Hg2TeS in R-3m was studied in DFT-PBE, where its V/N equals 25.3 A^3/atom. Within DFT-PBEsol, Ge5HfSi4 in Cm, #8 is found to have an average nearest-neighbor distance at the 4-coordinate Hf site of 2.624 Å. Within PBE+D3, ordered Al0.5Ga1.5O3 in R3, #146 (biaxial ε∥ = +1.6%, (10-10) plane) is found to have a reciprocal of the direction-averaged inverse hole effective mass of 1.374 m_e. Al3As2Sb in P3m1, #156 (biaxial ε∥ = +0.5%, (0001) plane) was studied in DFT-PBEsol, where its V/N equals 25.1 A^3/atom.